First-principles data

crystal	space group	system	functional	total energy with respect to the P1 configuration with 71% unlike-atom pairs [meV atom⁻¹]
AlGaSTeSe	#1	P1 ordered phase, 43% dissimilar pairs	GGA-PBEsol	4.611